We ran RPBE//rev-vdW-DF2 on the reaction H2O* + O* → 2 OH* on Mo(110) precovered with 10.7 O per nm² (1.12 nm² cell) (remark: not checked against measurements; the layer rearranges into a lower form than its reference; the layer has a lower arrangement that the search missed) and found that its reaction energy (each species adsorbed separately) is -0.25 eV.